Simulation summary

We ran r2SCAN+rVV10 on CaBiO2(NO3) (Imm2, no. 44) (remark: has imaginary modes) and found that its most imaginary phonon frequency is -197 cm-1, its highest phonon frequency is 1528 cm-1 and its highest longitudinal phonon frequency at gamma is 1507 cm-1.